Computed values

Calculations on Cu₂Al [No. 63] with r²SCAN yield an absorption of a small sphere in water (400 to 700 nm) of 19 μm²/μm³ and an absorption of a small sphere in water (700 to 1350 nm) of 2.8 μm²/μm³.

With r²SCAN, we obtain for Ta5SnB2 [I4/mcm] an interband ε2 (3 eV) of 13 and an interband ε2 (5 eV) of 11.

With r²SCAN, we obtain for Ni₅Te [No. 189] a states at the Fermi level of 0.92 per eV per atom.

Calculations on BaAg₅In [No. 119] with r²SCAN (remark: metallic, and in good metals electrons carry most of the heat) yield a bulk over shear modulus of 3.24, a longitudinal sound speed of 3.26 km/s, a transverse sound speed of 1.53 km/s, a mean sound speed of 1.72 km/s, a Debye temperature of 183 K and a minimum lattice thermal conductivity of 0.45 W/(m K).

Calculations on Y₃Ag₃Ga₈ [No. 71] with r²SCAN yield a permittivity at 633 nm (ε1) of 0.89 and a permittivity at 633 nm (ε2) of 33.

With r²SCAN, we obtain for Ba₆Rh₅O₁₆ [No. 64] a magnetisation of 0.088 T and a spin polarisation at Fermi level of -94 %.

Calculations on Y₃CTe₂ [No. 15] with r²SCAN+rVV10 yield a states at the Fermi level of 0.38 per eV per atom.

With r²SCAN+rVV10, we obtain for Ba₂Pd₆BiSb [No. 12] a colour CIELAB (L*) of 75, a colour CIELAB (a*) of 2, a colour CIELAB (b*) of -1 and a colour CIELAB (C*) of 2.

With r²SCAN, we obtain for MoCrPt₆ [No. 123] a sizes of spin moments (with spin-orbit coupling, Mo) of 0.82 μB, a sizes of spin moments (with spin-orbit coupling, Cr) of 3.40 μB and a net spin moment (with spin-orbit coupling) of 4.61 μB per formula unit.

Calculations on RbCoZrS₃ [No. 11] with r²SCAN shifted to the HSE06 gap yield a refractive index at 589 nm (at 25° from a) of 2.42, a refractive index at 589 nm (at 48° from c) of 2.99 and a refractive index at 589 nm (along b) of 3.09.

With r²SCAN+U, we obtain for KCo₃Fe(PO₄)₃ [No. 58] a calculated band gap of 2.33 eV.

With r²SCAN, we obtain for Zr4Nb2Ga3C3 [C2/c] a shear modulus of 97.2 GPa, a Young's modulus of 241 GPa, a Poisson ratio of 0.24, a density of 6.89 g/cm³, a hydrostatic bulk modulus of 154 GPa and a universal anisotropy index of 0.06.